According to PBEsol, trigonal CsRbAgCuTe$_2$ (space group P3m1) (1/1 SL) has a hole effective mass m$_h$* harmonically averaged over directions of 0.138 m0.
According to PET-OMat-S (machine-learned potential), HfCrCu6 (space group P4/mmm) (1 + 1 superlattice) has a mean atomic volume of 13.7 Å^3/atom.
According to PET-OMat-S (machine-learned potential), tetragonal intermetallic MnNi$_2$Pd$_2$Cu$_3$ (space group P4/mmm) (2/2 SL) (remark: not the ground state) has a modulus of rigidity (Hill average) of 52.75 GPa, a polycrystalline Young's modulus (Hill) of 140.9 GPa, a single-crystal elastic constant C11 of 208.4 GPa, a single-crystal elastic constant C12 of 80.71 GPa, a single-crystal elastic constant C13 of 135.4 GPa and a single-crystal elastic constant C33 of 163.3 GPa.
At the r2SCAN+D4 level, rhombohedral Al$_2$PSb (space group R$\bar{3}$m) shows a calculated band gap of 0.00 eV.
At the r²SCAN level, orthorhombic intermetallic Fe$_2$Ni$_5$Pd$_5$ (space group Pmmm) (1/1 SL) shows a total magnetic moment per atom of 0.99 μB per atom.
At the RS-DDH level, rhombohedral perovskite KNbO$_3$ shows a calculated band gap of 4.11 eV.
According to MACE-MPA-0 (machine-learned potential), wolframite-type GaNbO$_4$ has a B$_0$ of 176 GPa.
According to r²SCAN, orthorhombic ZnSiSbAs (space group I2$_1$2$_1$2$_1$) (1/1 SL) has a hole effective mass m$_h$* harmonically averaged over directions of 0.160 m0.
According to PET-OMat-S (machine-learned potential), cubic intermetallic CdCoNiIn (space group F$\bar{4}$3m) (remark: not the ground state) has a modulus of rigidity (Hill average) of 37.47 GPa, a polycrystalline Young's modulus (Hill) of 101.2 GPa, a single-crystal elastic constant C11 of 129.7 GPa, a single-crystal elastic constant C12 of 104.3 GPa, a single-crystal elastic constant C44 of 74.36 GPa and a max. Γ phonon freq. (computed cell) of 192.9 1/cm.
At the vdW-DF level, NbMoN2 (space group P63/mmc) shows a density of states N(E) averaged over approximately E$_F$ ± 0.4 eV of 0.312 states/eV per atom.
According to r2SCANh, orthorhombic MgSiAsP (space group I2$_1$2$_1$2$_1$) (1/1 SL) has a calculated band gap of 2.01 eV.
According to r2SCAN-L, Ni2MnFe (space group P4/mmm) (1 + 1 superlattice) (remark: not the ground state) has a total magnetic moment per atom of 1.48 μB per atom.
According to HSE06, monoclinic CrMnAsP (space group Pm) (1/1 SL) (remark: doubtful: it relaxed to a cell whose proportions differ from the given one's by over 8%) has a density of states N(E) averaged over approximately E$_F$ ± 0.4 eV of 0.234 states/eV per atom, a spin polarisation near the Fermi level of 65.51 % and a largest on-site spin moment of 4.126 Bohr magnetons.
At the r²SCAN level, MoWIr2Co4 (space group Amm2) (1 + 1 superlattice) shows an average distance from Mo to its 12 nearest neighbors of 2.628 angstrom.
According to SCAN+rVV10, orthorhombic intermetallic Ta$_4$CoNi (space group Cmme) (1/1 SL) has a reflectivity at 589 nm of 58.97 %, a RI at 589 nm of 3.489, an extinction coefficient at 589 nm of 3.723, a RI at 193 nm of 1.824 and an extinction coefficient at 193 nm of 2.549.
According to r2SCAN+D3(BJ), rhombohedral TiPt$_2$Se$_3$S$_3$ (space group R3) (1/1 SL) has an effective mass of electrons of 1.61 m0.